{"formula": "Cu5Ta(110) surface", "sg": "P4/mmm", "case": "slab thickness = 5.7 Å", "xc": "r²SCAN", "remark": "doubtful", "density of states within about 0.2 eV of the Fermi level [states/eV per atom]": 0.483}
{"formula": "CuHfZn(11-20) surface", "sg": "P-6m2", "case": "slab thickness = 12.8 Å", "xc": "HSE06", "work function [eV]": 4.48}
{"formula": "B2Mn2Zr", "sg": "I4/mmm", "case": "neutral V_Zr, 25-atom supercell", "xc": "PBEsol+DMFT", "largest lasting moment of a d shell in the paramagnet [μB]": 1.166, "largest instantaneous moment of a d shell [μB]": 2.261}
{"formula": "RuIr3", "sg": "P4/mmm", "xc": "HISS", "theoretical band gap [eV]": 0.00}
{"formula": "GeP", "case": "two-dimensional crystal", "xc": "r²SCAN", "lattice constant a [Å]": 3.622, "height between the outermost atoms [Å]": 4.566}
{"formula": "GeSb2Te4", "sg": "R3m", "case": "Si substituting for Ge, 1 in 4", "xc": "HSE06", "theoretical widest gap near the Fermi level [eV]": 0.379, "theoretical gap between filled and empty levels [eV]": 0.379}
{"formula": "InSnZn", "sg": "F-43m", "xc": "HSE06", "density of states within about 0.4 eV of the Fermi level [states/eV per atom]": 0.396}
{"formula": "C5Hf2Zr3(100) surface", "sg": "C2/m", "case": "slab thickness = 9.5 Å", "xc": "PBEsol", "work function [eV]": 3.59}
{"formula": "Al4Cr(101) surface", "sg": "I4/m", "case": "slab thickness = 12.1 Å", "xc": "r2SCAN+SOC", "remark": "doubtful: it includes the strain energy of another functional's geometry", "surface energy [J/m²]": 1.30}
{"formula": "Ba3N2OZn(110) surface", "sg": "P4/mmm", "case": "slab thickness = 5.7 Å", "xc": "r²SCAN", "ionization potential [eV]": 2.14}
{"formula": "Zn15In", "sg": "P-6m2", "case": "Au substituting for Zn (site 3 of 5), 1 in 45", "xc": "r²SCAN", "substitution energy [eV]": -0.62}
{"formula": "HfAgZn", "sg": "P4/nmm", "case": "neutral Hf interstitial, 24-atom cell", "xc": "r²SCAN", "largest shift of a host atom [Å]": 2.769}
{"formula": "HfIrPdSc(110) surface", "sg": "F-43m", "case": "slab thickness = 6.9 Å", "xc": "r²SCAN", "density of states within about 0.2 eV of the Fermi level [states/eV per atom]": 0.680}
{"formula": "Nb2NiS6", "sg": "C2/m", "case": "neutral Ni_i, 27-atom supercell", "xc": "r²SCAN", "density of states within about 0.4 eV of the Fermi level [states/eV per atom]": 0.214, "spin polarisation near the Fermi level [%]": -13.08, "net spin moment of the cell [μB]": 1.207, "largest spin moment on one atom [μB]": 1.122}
{"formula": "O6SrV2(001) surface", "sg": "C2/c", "case": "slab thickness = 11.2 Å", "xc": "r²SCAN", "surface energy [J/m²]": 0.45}
{"formula": "Au6CsFrSe4", "sg": "C2/m", "xc": "PBEsol", "volume [Å³ per atom]": 30.0}
{"formula": "Br2INa(11-20) surface", "sg": "P63/mmc", "case": "slab thickness = 4.6 Å", "xc": "r2SCAN+D3(BJ)", "surface energy [J/m²]": 0.15}
{"formula": "Ge11Sn", "sg": "Pm", "case": "neutral O_i, 24-atom supercell", "xc": "PBEsol", "density of states within about 0.4 eV of the Fermi level [states/eV per atom]": 0.066}
{"formula": "Ge4HfMn4Rh4Zr3", "sg": "P-43m", "xc": "r2SCAN+rVV10", "remark": "doubtful: it includes the strain energy of another functional's geometry", "energy of mixing from ZrMnRhGe and HfMnRhGe in the F-43m structure [meV/atom]": -0.200}
{"formula": "Co3Cu4", "sg": "R3", "xc": "PBEsol", "density [g/cm³]": 9.366, "mean distance to the nearest neighbour [Å]": 2.456, "lattice constant a [Å]": 6.593, "lattice constant c [Å]": 6.089, "mean distance from Co to its 12 nearest neighbours [Å]": 2.487}
{"formula": "AuRbS2(100) surface", "sg": "P4/mbm", "case": "slab thickness = 15.3 Å", "xc": "optB88-vdW", "ionization potential [eV]": 5.44}
{"formula": "Ta2W(001) surface", "sg": "I4/mmm", "case": "slab thickness = 9.8 Å", "xc": "mBEEF", "work function [eV]": 3.95}
{"formula": "AgBaI3", "sg": "C2/m", "case": "neutral V_I (next to 2 Ag), 30-atom supercell, referenced to the pure elements", "xc": "SOGGA", "remark": "doubtful: it includes the strain energy of another functional's geometry", "defect formation energy [eV]": 3.29}
{"formula": "BaPd2SbSn(010) surface", "sg": "P21/m", "case": "slab thickness = 7.0 Å", "xc": "PBEsol+DMFT", "largest lasting moment of a d shell in the paramagnet [μB]": 0.026, "largest instantaneous moment of a d shell [μB]": 0.669, "mass enhancement of the quasiparticles": 1.010}
{"formula": "As3In7Sb4", "sg": "Cm", "case": "neutral In_As (site 2 of 3), 42-atom supercell, referenced to the pure elements", "xc": "r²SCAN", "remark": "doubtful", "defect formation energy [eV]": 1.84}
{"formula": "FeAuSb4", "sg": "P21/c", "case": "(001) surface, 12.9 Å film", "xc": "HSE12", "remark": "doubtful", "theoretical band gap [eV]": 0.29}
{"formula": "AgGaPt2", "sg": "P4/mmm", "case": "Al_Ga, substitution level 1/8", "xc": "r2SCAN+SOC", "substitution energy [eV]": -1.08}
{"formula": "B2CIr2La(100) surface", "sg": "I4/mmm", "case": "slab thickness = 3.8 Å", "xc": "r2SCAN+SOC", "surface energy [J/m²]": 2.16}
{"formula": "Y2Co2IrRh", "sg": "C2/m", "xc": "r²SCAN", "remark": "not the ground state; doubtful", "energy of formation [eV per atom]": -0.56}
{"formula": "CaLa2Mg(110) surface", "sg": "P4mm", "case": "slab thickness = 13.0 Å", "xc": "HSE06", "theoretical band gap [eV]": 0.00}
{"formula": "Co7Ge3(100) surface", "sg": "C2/m", "case": "slab thickness = 12.0 Å", "xc": "PBEsol", "surface energy [J/m²]": 1.76}
{"formula": "In3PdRh2Y3(10-10) surface", "sg": "P-62m", "case": "slab thickness = 19.4 Å", "xc": "r²SCAN", "work function [eV]": 3.34}